First-principles data

Pd<sub>6</sub>Cd in R-3, on the lattice of Pd6In
functional: r²SCAN
calculated band gap: 0.0 eV